Computed values

monoclinic HfO2 in P21/c, Zr on Hf's site next to interstitial N, charge +2, C1 symmetry, local vibrational mode: the 2nd highest of 2, an asymmetric O-N-O stretch; HSE06 at r²SCAN's lattice (remark: its lab check passed, but had no case like this); harmonic wavenumber 1031 cm-1
OH/H-terminated Si(100)-(2×1) (one of each per dimer, all OH on the same side of the dimer row), band of the O-H stretch of OH bonded to Si (2 modes per cell) at the reacting site before the step O-H* + Hf(NEtMe)4 → O-Hf(NEtMe)3* + HNEtMe, computational cell 1.2 nm² in area; r²SCAN+rVV10; harmonic wavenumber (intensity-weighted mean) 3782 cm-1; anharmonic wavenumber (Morse estimate) 3593 cm-1; harmonic wavenumber with D in place of H 2754 cm-1
adsorbate-free β-Si3N4(0001) surface, gain peak (mostly the rock of CH3 bonded to C; the lower in wavenumber of 2 such) in the infrared difference spectrum (after less before, reacting groups only, field normal to the surface, 20 cm-1 line width) of the step Hf(NEtMe)4 → Hf(NEtMe)3* + NEtMe*, computational cell 1.5 nm² in area; r²SCAN+rVV10 (remark: such values missed their lab check in r2SCAN+rVV10; the product may have lower forms); harmonic wavenumber 1005 cm-1
α-cristobalite SiO2(101) with 4.9 single silanols per nm², band of the bend of OH bonded to Hf and Si (mixed with the bend of OH bonded to Si; motion of the slab's own bonds; the higher in wavenumber of 2 such; 2 modes per cell) at the reacting site before the step Hf-O-H* + ZrCl4 → Hf-O-ZrCl3* + HCl (earlier: HfCl4 binds at O-H and loses Cl as HCl, then H2O replaces the grafted group's Cl with OH, releasing HCl (three times)), 1.6 nm² cell; r²SCAN+rVV10 (remark: such values missed their lab check in r2SCAN+rVV10); harmonic wavenumber (intensity-weighted mean) 1005 cm-1
alpha-aluminium oxide in R-3c, H_{i}-Zr_{Al} complex, charge -1, C3 symmetry, local vibrational mode: the 2nd highest of 2, 2-fold degenerate; RPBE at r²SCAN's lattice; harmonic wavenumber 1158 cm-1